First-principles data

* Si0.5Ge0.5(100)-(2×1), with one H on each dimer atom, then modified (added HF: 3.3 per nm²), recoil ejection of SiHF from the surface, kick along the outward normal to the group SiHF as a whole, which has 2 Si-Ge bonds to the surface and whose Si lies 3.13 Å below the highest atom, 1.22 nm² cell at 0 K, one trajectory after a recoil of 5.479 eV: r²SCAN molecular dynamics E_kin,⊥(SiHF) at t = 11.8 fs 4.59 eV, E_kin,⊥(SiHF) at t = 23.8 fs 3.13 eV, E_kin,⊥(SiHF) at t = 40.3 fs 1.61 eV, E_kin,⊥(SiHF) at t = 65.8 fs 0.57 eV, E_kin,⊥(SiHF) at t = 106.3 fs 0.32 eV, E_kin,⊥(SiHF) at t = 154.28 fs 0.21 eV